At the LDA level, HfSe3 (P21/m, #11) ((001) biaxial strain, ε = -1%) shows a density of states within about 0.2 eV of the Fermi level of 0.100 states/eV per atom.
According to SCAN+rVV10, FeRhCoSi (F-43m) (+1% uniaxial strain along [001]) has a density of states within about 0.2 eV of the Fermi level of 0.651 states/eV per atom, a mean Fermi velocity of 3.608 10⁵ m/s, a spin polarisation near the Fermi level of -50.77 % and a largest spin moment on one atom of 3.209 μB.
At the r²SCAN level, PdCoO2 delafossite ((10-10) biaxial strain, ε = -0.8%) shows a density of states within about 0.2 eV of the Fermi level of 0.117 states/eV per atom, an energy relative to the unstrained cell of 2.007 meV/atom and a mean in-plane stress, positive in tension of -4.052 GPa.
At the LDA+U level, V4SnB2Se (P-6m2, #187) shows a density of states within about 0.2 eV of the Fermi level of 0.562 states/eV per atom.